Simulation summary

[DFT-r2SCAN] one excess Hf atom in hydrogenated a-SiN at 20 at.% H, charge +3, mean over cells' lowest sites (remark: this method missed its lab check; the glass is a bond-switching model; the guest binds to a flaw of the glass in some cells): distance from Hf to its nearest neighbor = 2.08 Å